First-principles data

LiBe2BO3F2 [R32] / SevenNet-l3i5 (machine-learned potential) / lowest zone-center optical phonon frequency (negative if imaginary) -260.9 1/cm
Cr6PAs5 [#155] / SevenNet-l3i5 (machine-learned potential) / lowest zone-center optical phonon frequency (negative if imaginary) 55.55 1/cm
MgCd3Hg3Te7 [#160] / PET-OMat-S (machine-learned potential) / lowest zone-center optical phonon frequency (negative if imaginary) 14.36 1/cm
Ti2CuAl [#123] / MACE-MPA-0 (machine-learned potential) / lowest zone-center optical phonon frequency (negative if imaginary) 151.5 1/cm